DFT results

Ta2ZrC3 (P-3m1) by DFT (PBE) -> E_f -0.79 eV per atom
HfGeO4 (I41/a), under 10 GPa pressure by r2SCAN meta-GGA -> unit cell dimension a 4.796 Å, c-axis lattice parameter 10.30 Å, ρ 8.835 g/cc, average distance from each atom to its closest neighbor 1.817 Å, shortest center-to-vertex distance in the Hf coordination polyhedron 2.102 Å, first-shell Hf bond distance (max.) 2.207 Å; vs measured: HfGeO4 (scheelite, I41/a) at ambient pressure: a = 4.849 Å (X-ray diffraction)
NbMnC (Pnc2), +3.6% uniaxial strain along [001] by DFT (PBEsol) -> atomic volume 11.8 A^3/atom
La2AlFeO6 (P4/mmm) by DFT (PBE) -> E_f -2.80 eV per atom
ordered InSe0.5S0.5 (P-6m2) by r2SCAN+rVV10 -> E_f -0.69 eV per atom
InTaCl8 (P2) by LAK -> theoretical minimum direct band gap 3.096 eV
CoAgSi2 (Pmn21) by r2SCAN meta-GGA -> electronic DOS in a window of about ±0.2 eV centered on the Fermi energy 0.391 states/eV per atom
B2NSb (Amm2) by rVV10 -> atomic volume 17.6 A^3/atom
Sb2Se2Te, nanosheet, biaxially strained in plane by +3% by DFT-LDA -> lowest optical phonon frequency at Γ (imaginary shown as negative) 49.06 1/cm
Cd4Zn2Se3Te3 (Cm), -1.2% uniaxial deformation along [010] by Stillinger-Weber (force field) -> atomic volume 28.7 A^3/atom
Hf7CN6 (R-3m) by PET-OMat-S (machine-learned potential) -> VRH shear modulus G 144.1 GPa, Young's modulus (Voigt–Reuss–Hill average) 362.7 GPa, elastic modulus C11 435.4 GPa, elastic modulus C12 147.0 GPa, elastic modulus C13 171.3 GPa, elastic modulus C33 406.0 GPa
ordered CsCdCl1.5Br1.5 (P-6m2), biaxial ε_∥ = +2%, (10-10) plane by PET-OMAD-S (machine-learned potential) -> total energy per atom referenced to zero strain 2.309 meV atom⁻¹, ⟨σ_∥⟩ (tension positive) 0.550 GPa